HSE03 gives Na3TaF8 in C2/c a theoretical minimum direct band gap of 6.839 eV.
HSE06+D3 predicts that Mg2Al2S3Te2 in P-3m1 has a theoretical electronic band gap of 3.0 eV.
r²SCAN predicts that NaAg2LaP2 in P-3m1 has a mass per unit volume of 5.786 g/cm3, an average nearest-neighbor distance of 2.710 Å, a lattice constant a of 4.348 Å, a lattice parameter c of 7.705 Å and an average distance from the Ag site to its 7 nearest neighbors of 2.857 Å.
LDA gives Ga5SeS4 in Immm a N(E) within ~0.2 eV of EF of 0.418 states/eV per atom.
TM predicts that IrSbS in P2_1/c has a mh* (harmonic average over directions) of 0.413 m_e.
optB88-vdW predicts that GeTiO3 in P4mm has a volume per atom of 13 Å³ per atom.
r²SCAN predicts that SrGeP2O8 in C2/m (remark: doubtful) has a mh* (harmonic average over directions) of 1.927 m_e.
HSE06 gives Ca3CdS4 in Pmmm a theoretical electronic band gap of 3.2 eV.
PBEsol gives ZrAgSi2 in P4/nmm a volume per atom of 17 Å³ per atom.
PBEsol gives CuCo2CrO4 in C2/m a lattice constant a of 11.48 Å, a length of lattice vector b of 2.848 Å, a lattice parameter c of 4.919 Å, a mass per unit volume of 6.207 g/cm3, an average nearest-neighbor distance of 1.882 Å and a lattice angle β of the conventional cell of 98.25 degrees.
vdW-DF-cx predicts that BaLaBiZrO6 in R3 (remark: doubtful: it includes the strain energy of another functional's geometry) has a ΔEf of -2.9 eV per atom.
HSE06@PBE gives In5GaP6 in P3m1 (-1% biaxial strain in the (0001) plane) a theoretical minimum direct band gap of 1.236 eV.
HSE06+D3 gives TiBr2Cl in Amm2 (+0.5% biaxial strain in the (100) plane) a volume per atom of 29 Å³ per atom.
HSE06 predicts that Ba6Zn2HgIn3 in Immm has a N(E) within ~0.4 eV of EF of 0.677 states/eV per atom.
PBEsol gives BaCaHg2Bi4 in Imma (remark: doubtful) a N(E) within ~0.4 eV of EF of 0.458 states/eV per atom.
PBEsol predicts that Na2Li2RhO4 in C2/m has a ΔEf of -1.5 eV per atom.